Calculated properties

Q: What does r2SCAN give for the (010) facet of YCu6Ga6 (Immm, No. 71)?
A: The Ead (intact NH3, r2SCAN) is -1.13 eV.

Task: estimate the r2SCAN result for the (100) facet of BiSc4Te3 (I4/mmm, No. 139).
Answer: Ead (intact NH3, r2SCAN) -1.00 eV

Task: estimate the r2SCAN result for the (02-21) facet of La3Te3S (R3c, No. 161).
Answer: Ead (intact NH3, r2SCAN) -0.94 eV

Q: What does r2SCAN give for the (100) surface of Ba5Ge3O (P4/ncc)?
A: The Ead (intact NH3, r2SCAN) is -0.69 eV.

Q: What does r2SCAN give for the (10-1) facet of Fe3Al3Si2 (P-1, No. 2)?
A: The Ead (intact NH3, r2SCAN) is -1.33 eV.

Task: estimate the r2SCAN result for the (201) facet of BaCuSi (P2_13, No. 198).
Answer: Ead (intact NH3, r2SCAN) -0.74 eV

Task: estimate the r2SCAN result for the (10-10) facet of NiAs-type ScTe.
Answer: Ead (intact NH3, r2SCAN) -1.07 eV

Q: What does r2SCAN give for the (10-12) facet of Y2HfN3 (P-3m1, No. 164)?
A: The Ead (intact NH3, r2SCAN) is -0.73 eV.